DFT results

| Crystal | Space group | Case | Method | Remark | Formation enthalpy [eV/atom] | lab value |
|---|---|---|---|---|---|---|
| SrO2 | I4/mmm, #139 | - | PBE+D3 | - | -2.1 | formation enthalpy -154 kcal/mol (298 K) |
| CdI2 | - | sheet | PBE | doubtful: it includes the strain energy of another functional's geometry | -0.7 | - |
| PdBr2 | R-3m | - | LDA | - | -0.5 | PdBr2 (P21/c): formation enthalpy -104.2 kJ/mol (298 K) |
| ScVGe2 | Pmn2_1, #31 | - | PET-OMAD-S (machine-learned potential) | - | -0.5 | - |
| In6AsPSb4 | P3m1, #156 | 2 + 2 superlattice | PET-OMAD-S (machine-learned potential) | - | -0.1 | - |
| YFeNi3Pt | P-6m2, #187 | - | r2SCAN | doubtful: it includes the strain energy of another functional's geometry | -0.4 | - |
| HfZrTi2N4 | P2/m | 2 + 2 superlattice | MACE-MPA-0 (machine-learned potential) | - | -1.7 | - |
| Pb2ZrRuO6 | R3m, #160 | - | r2SCAN | doubtful: it includes the strain energy of another functional's geometry | -2.0 | - |
| FeCoB2 | Pbcm | 2 + 2 superlattice | PBE | not the ground state | -0.4 | - |
| Fe2CoNi2 | Cm, #8 | - | MACE-MPA-0 (machine-learned potential) | - | 0.0 | - |
| sederholmite (NiSe) | - | - | r²SCAN+rVV10 | doubtful: it includes the strain energy of another functional's geometry | -0.3 | NiSe (phase not stated): formation enthalpy -74.9 kJ/mol, or -0.388 eV/atom (298 K) |
| In2AlGaSb2As2 | Pm, #6 | 1 + 1 superlattice | PBEsol | - | -0.2 | - |
| Al3Ga3P2As2Sb2 | Pc, #7 | 2 + 2 superlattice | PBEsol | - | -0.3 | - |
| Ga2PSb | P-4m2 | - | PBE | - | -0.2 | - |
| TaNbAsP | Pmn2_1, #31 | 2 + 2 superlattice | PET-OMat-S (machine-learned potential) | - | -0.8 | - |
| HfSnGeSiO8 | Cmm2 | 1 + 1 superlattice | MACE-MPA-0 (machine-learned potential) | - | -2.4 | - |
| SnPbGe2P2As2 | Cm, #8 | 2 + 2 superlattice | PBEsol | - | 0.0 | - |
| SrScSi4 | I-4m2, #119 | - | r2SCAN | - | -0.3 | - |
| FePtB2 | Pmc2_1, #26 | - | SCAN | doubtful: it includes the strain energy of another functional's geometry | -0.1 | - |
| MnCoNi | I4mm, #107 | - | PBEsol | doubtful | 0.0 | - |
| HfZrSn2S4Se4 | P3m1 | 2 + 2 superlattice | rev-vdW-DF2 | - | -1.0 | - |
| SnGeSeTe | P4mm, #99 | - | PET-OMat-S (machine-learned potential) | - | -0.3 | - |
| VAsBr | - | sheet | LDA | doubtful: it includes the strain energy of another functional's geometry | -0.4 | - |
| Ag2CoSn | Pm, #6 | - | LDA | doubtful: it includes the strain energy of another functional's geometry | 0.2 | - |